At the r²SCAN level, V5Mn (Cmmm) shows a product of resistivity and electron mean free path along the least favourable axis of 19.1 ×10⁻¹⁶ Ω m².
At the r²SCAN level, SrAgZn2Ge (Imm2) shows an average atomic basin volume of strontium from Bader analysis of 19.2 Å3, an average atomic basin volume of silver from Bader analysis of 22.5 Å3, an average atomic basin volume of zinc from Bader analysis of 18.7 Å3 and an average atomic basin volume of germanium from Bader analysis of 24.3 Å3.
According to r²SCAN, Ag4Al5 (Cm) has an optical absorption per unit volume of a small spherical particle in water between 400 and 700 nm of 8.6 μm²/μm³ and an optical absorption per unit volume of a small spherical particle in water between 700 and 1350 nm of 2.3 μm²/μm³.
According to r²SCAN, La2Zn3Si (Fmmm) has a product of resistivity and electron mean free path along the least favourable axis of 36.6 ×10⁻¹⁶ Ω m² and a transport spin polarization of 29 %.
According to r²SCAN+rVV10, La2BeSb4 (P-4m2) has an average atomic basin volume of lanthanum from Bader analysis of 22.8 Å3, an average atomic basin volume of beryllium from Bader analysis of 4.2 Å3 and an average atomic basin volume of antimony from Bader analysis of 35.1 Å3.
At the r²SCAN level, C15 YNi2 shows an average Bader charge of Y of 1.48 e and an average Bader charge of Ni of -0.74 e.
At the r²SCAN level, Ir2MnGa (P4/mmm) shows a density of states at the Fermi energy of 0.43 per eV per atom.
According to r²SCAN+rVV10, Ba5SbP2 (I4/mcm) has a Vzz at the Sb nucleus of -0.72 ×10²¹ V/m², an asymmetry parameter η of the Sb EFG tensor of 0.00, a size of the Sb NMR quadrupolar coupling CQ of 9.45 MHz, a highest Sb NQR frequency of 2.84 MHz, a Vzz at the P nucleus of 0.99 ×10²¹ V/m² and an asymmetry parameter η of the P EFG tensor of 0.94.
According to r²SCAN+rVV10 shifted to the HSE06 gap, CsErTa6Br18 (P-31c) has a RI at 589 nm (polarization ⊥ c) of 2.80 and a c-axis refractive index at 589 nm of 1.92.
According to r²SCAN, CaLaCo2Ge4 (Amm2) has a formation energy of -0.53 eV atom⁻¹.
At the r²SCAN+rVV10 level, Na2PdTe2 (Cmc21) shows an average Bader charge of Na of 0.84 e, an average Bader charge of Pd of -0.29 e and an average Bader charge of Te of -0.70 e.
According to r²SCAN, Cu9Ti2O6(B2O5)2(BO3)2 (P-1) has a stiffness matrix element C24 of -7.3 GPa, a stiffness matrix element C25 of 34.8 GPa, a stiffness matrix element C26 of 9.7 GPa, a stiffness matrix element C34 of 3.4 GPa, a stiffness matrix element C35 of 89.3 GPa and a stiffness matrix element C36 of 5.3 GPa.
At the r²SCAN level, BaVOF5 (Pbcm) shows a Ba 5p orbital occupancy per atom of 6.0, a band center ε_5p − E_VBM of occupied Ba states of -8.63 eV, a V 3d orbital occupancy per atom of 2.7, a band center ε_3d − E_VBM of occupied V states of -3.01 eV, an O 2p orbital occupancy per atom of 4.4 and a band center ε_2p − E_VBM of occupied O states of -1.24 eV.
According to r²SCAN+rVV10, BaMgSnTe3 (P21/m) has a computed E_gap of 1.75 eV.
At the r²SCAN level, monoclinic Fe4Al13 shows a stiffness matrix element C46 of 0.2 GPa.
According to r²SCAN, Ni5GaS (P4/mmm) has an unscreened Drude plasma frequency ħω_p of 2.88 eV, a lowest unscreened intraband plasma energy over electric-field directions of 2.81 eV, a lowest plasmon energy of 20.51 eV, a localised surface plasmon Q factor (−ε1/ε2) for 633 nm light of 0.34, a total solar absorptance of an opaque surface of 37 % and a visible transmittance T_vis at a film thickness of 10 nm of 24 %.
According to r²SCAN, Y2HfRh5B2 (P4/mbm) has a formation energy of -0.89 eV atom⁻¹.
According to r²SCAN, MgRu2Sb2 (I4/mmm) has a reflectivity (450 nm) of 37 %, a reflectivity (550 nm) of 46 %, a reflectivity (633 nm) of 51 % and a reflectivity (650 nm) of 51 %.
At the r²SCAN+rVV10 level, K4U3ZrS8 (R-3m) shows a K 3p orbital occupancy per atom of 6.0, a potassium 3p band centre (filled states only, Fermi level at zero) of -15.36 eV, a U 6d orbital occupancy per atom of 2.2, a U 5f orbital occupancy per atom of 3.0, a uranium 5f band centre (filled states only, Fermi level at zero) of -0.99 eV and a Zr 4d orbital occupancy per atom of 2.7.
At the r²SCAN level, Y6RhPd2 (Immm) shows a width of the photon-energy range with hyperbolic dispersion of 0.00 eV and a mean imaginary dielectric constant ε₂ due to interband transitions at wavelengths of 800 to 2500 nm of 37.
At the r²SCAN level, AgP2O6 (Cmcm) shows a largest sphere-integrated spin magnetic moment of 0.48 μ_B.
At the r²SCAN level, ordered Hf0.5Zr0.5Fe (Fm-3m) shows an imaginary part of the interband dielectric function at 3 eV of 22 and an imaginary part of the interband dielectric function at 5 eV of 11.
At the r²SCAN level, Ba2ZnGa7 (P-4m2) shows a shortest Ga–Ga distance of 2.63 Å, a minimum zinc–gallium bond distance d_min of 2.65 Å and a minimum barium–gallium bond distance d_min of 3.45 Å.
At the HSE06 level, Ba2RuO3 (Immm) shows a computed minimum direct band gap of 1.25 eV.